DFT results

HSE06+D3(BJ) predicts that Bi4S4I3Cl (P3m1, #156) has a shear modulus (VRH average) of 14.26 GPa, a Hill-averaged Young's modulus of 36.32 GPa, a C11 of 66.18 GPa, a C12 of 22.22 GPa, a C13 of 13.19 GPa and a C33 of 30.98 GPa.
PET-OMAD-S (machine-learned potential) predicts that TaMoW2 (Fm-3m) has a shear modulus (VRH average) of 94.99 GPa, a Hill-averaged Young's modulus of 254.0 GPa, a C11 of 397.8 GPa, a C12 of 190.8 GPa, a C44 of 89.71 GPa and a Poisson's ratio (Hill) of 0.337.
PBEsol gives CsK2LiCl4 (Cmmm) a shear modulus (VRH average) of 8.45 GPa, a Hill-averaged Young's modulus of 22.13 GPa, an ω_max(Γ) of the simulation cell of 211.0 cm^-1, a Poisson's ratio (Hill) of 0.309, a longitudinal wave velocity of the polycrystalline aggregate of 3.423 km/s and a S-wave velocity of the polycrystalline material of 1.800 km/s.
MACE-MPA-0 (machine-learned potential) gives YAgOSe (R-3m, #166) a shear modulus (VRH average) of 31.57 GPa, a Hill-averaged Young's modulus of 83.01 GPa, a C11 of 108.8 GPa, a C12 of 57.63 GPa, a C13 of 59.26 GPa and a C33 of 102.9 GPa.
PET-OMAD-S (machine-learned potential) predicts that Ru4Al3In9 (P1, #1) has a shear modulus (VRH average) of 55.02 GPa, a Hill-averaged Young's modulus of 139.2 GPa, an ω_max(Γ) of the simulation cell of 356.9 cm^-1, a mixing energy relative to RuIn3 and RuAl3 in the P42/mnm structure of 25.51 meV/atom, a Poisson's ratio (Hill) of 0.265 and a longitudinal wave velocity of the polycrystalline aggregate of 4.745 km/s.
PET-MAD-S 1.6 (machine-learned potential) gives RbZn4P2Bi (R-3m) a shear modulus (VRH average) of 26.26 GPa, a Hill-averaged Young's modulus of 66.37 GPa, a C11 of 97.17 GPa, a C12 of 30.72 GPa, a C13 of 24.69 GPa and a C33 of 72.40 GPa.
r²SCAN gives Rb4SnGe3Sb2Bi2 (Cm) a shear modulus (VRH average) of 15.12 GPa, a Hill-averaged Young's modulus of 37.76 GPa, an ω_max(Γ) of the simulation cell of 205.2 cm^-1, a mixing energy relative to Rb2Sn2SbBi and Rb2Ge2SbBi in the P3m1 structure of 10.68 meV/atom, a Poisson's ratio (Hill) of 0.249 and a longitudinal wave velocity of the polycrystalline aggregate of 2.984 km/s.
PET-OMAD-S (machine-learned potential) gives TaTiRu6 (P4/mmm, #123) a shear modulus (VRH average) of 108.2 GPa, a Hill-averaged Young's modulus of 286.3 GPa, a C11 of 365.9 GPa, a C12 of 219.8 GPa, a C13 of 221.5 GPa and a C33 of 358.1 GPa.
MACE-MPA-0 (machine-learned potential) predicts that B2PN (P-4m2, #115) (remark: doubtful: it relaxed to a cell whose proportions differ from the given one's by over 8%) has a shear modulus (VRH average) of 89.44 GPa, a Hill-averaged Young's modulus of 227.6 GPa, a C11 of 241.8 GPa, a C12 of 58.35 GPa, a C13 of 177.4 GPa and a C33 of 376.5 GPa.
MACE-MPA-0 (machine-learned potential) gives Rh6ZnGaSn4 (P6/mmm, #191) a shear modulus (VRH average) of 51.45 GPa, a Hill-averaged Young's modulus of 134.1 GPa, a C11 of 171.8 GPa, a C12 of 81.22 GPa, a C13 of 71.12 GPa and a C33 of 235.8 GPa.
PBEsol gives Hg3ZnS4 (R3m, #160) a shear modulus (VRH average) of 18.07 GPa, a Hill-averaged Young's modulus of 49.49 GPa, a C11 of 87.92 GPa, a C12 of 47.36 GPa, a C13 of 47.57 GPa and a C33 of 108.8 GPa.
GFN1-xTB (tight binding) predicts that Ga5In3P8 (P3m1) has a shear modulus (VRH average) of 33.80 GPa, a Hill-averaged Young's modulus of 87.55 GPa, a C11 of 116.6 GPa, a C12 of 48.25 GPa, a C13 of 40.33 GPa and a C33 of 152.2 GPa.